Ta3W(PO4)6 [#146], T/K = 300 | r2SCAN+U | phonon frequency at 90% of cumulative κ_lat (grain size 100 nm): 147 cm^-1
Cs2NiFe(CN)6 [#225], T/K = 300 | r2SCAN | phonon frequency at 90% of cumulative κ_lat (grain size 100 nm): 236 cm^-1
Zn4P6ON12 [#217], T/K = 300 | r2SCAN | phonon frequency at 50% of cumulative κ_lat (grain size 100 nm): 97 cm^-1 | phonon frequency at 90% of cumulative κ_lat (grain size 100 nm): 437 cm^-1
double perovskite Sr2CoNbO6 [#225], T/K = 600 | r2SCAN+U | phonon frequency at 50% of cumulative κ_lat (grain size 100 nm): 147 cm^-1 | phonon frequency at 90% of cumulative κ_lat (grain size 100 nm): 398 cm^-1
Ba3Ta6Si4O26 [#189], T/K = 300 | r2SCAN | phonon frequency at 50% of cumulative κ_lat (grain size 100 nm): 71 cm^-1 | phonon frequency at 90% of cumulative κ_lat (grain size 100 nm): 358 cm^-1
Ca3Sc2Si3O12 [Ia-3d], at 300 K | r2SCAN | phonon frequency at 50% of cumulative κ_lat (grain size 100 nm): 100 cm^-1 | phonon frequency at 90% of cumulative κ_lat (grain size 100 nm): 273 cm^-1
AgP2O6 [#63], T/K = 300 | r2SCAN | phonon frequency at 50% of cumulative κ_lat (grain size 100 nm): 116 cm^-1 | phonon frequency at 90% of cumulative κ_lat (grain size 100 nm): 419 cm^-1
CsZr2(AsO4)3 [#167], T/K = 300 | r2SCAN | phonon frequency at 90% of cumulative κ_lat (grain size 100 nm): 268 cm^-1
MnTi(SO4)3 [R3c], at 300 K | r2SCAN+U | phonon frequency at 90% of cumulative κ_lat (grain size 100 nm): 326 cm^-1
BaGa2SiO6 [#15], T/K = 300 | r2SCAN | phonon frequency at 50% of cumulative κ_lat (grain size 100 nm): 102 cm^-1 | phonon frequency at 90% of cumulative κ_lat (grain size 100 nm): 295 cm^-1
SrSO4 [#14], T/K = 300 | r2SCAN | phonon frequency at 50% of cumulative κ_lat (grain size 100 nm): 66 cm^-1
SnSbO4 [#65], T/K = 600 | r2SCAN | phonon frequency at 50% of cumulative κ_lat (grain size 100 nm): 105 cm^-1 | phonon frequency at 90% of cumulative κ_lat (grain size 100 nm): 382 cm^-1